Ba3Ga2Ge2 (Immm, No. 71), Sn substitutional on Ga (SnGa), 1 in 10
functional: hybrid DFT (HSE06)
mean density of states in a window of roughly ±0.4 eV centred on E_F: 0.305 states/eV per atom

HfMoN (P4/nmm, No. 129)
functional: MS-B86bl
mean density of states in a window of roughly ±0.2 eV centred on E_F: 0.377 states/eV per atom

magnesium titanium trioxide(001) surface (P-1, No. 2), 10.1 Å film
functional: sX-LDA
conduction band minimum below the vacuum level: 3.26 eV

CaRuGa2 (R-3m), Ir substituting for Ru, 1 in 8
functional: DFT (PBEsol)
mean density of states in a window of roughly ±0.4 eV centred on E_F: 0.476 states/eV per atom

Hf2MgRh4Zn (R-3m, No. 166)
functional: DFT (r2SCAN)
cell parameter a: 4.432 Å
unit-cell parameter c: 21.72 Å

CoI3 (R-3), sheet, 3 layers
functional: hybrid DFT (HSE06)
conduction band minimum below the vacuum level: 4.29 eV

La8P3Se5 (R-3m, No. 166), neutral Se on the P site (SeP), 32-atom cell
functional: DFT (PBEsol)
mean density of states in a window of roughly ±0.4 eV centred on E_F: 0.463 states/eV per atom

BiInPt2Ti2 (I-42d, No. 122)
functional: MACE-MPA-0+D3(BJ) (machine-learned potential)
formation energy per atom: -0.55 eV atom⁻¹

cobalt monogermanide(001) surface (Pnma, No. 62), 12.1 Å film
functional: HISS
remark: doubtful: it includes the strain energy of another functional's geometry
surface energy: 2.04 J/m^2

Cd3Tl2Sb3 (P-1), Se substituting for Sb (next to 3 Cd and 1 Sb), 1 in 12
functional: DFT (PBEsol)
ΔE_sub: -0.31 eV

InNb3 (Pm-3n, No. 223), Au substitutional on Nb (AuNb), 1 in 24
functional: DFT (PBEsol)
ΔE_sub: -0.49 eV

AgBr3ClRb2 (Amm2, No. 38)
functional: rev-vdW-DF2
mean density of states in a window of roughly ±0.4 eV centred on E_F: 0.337 states/eV per atom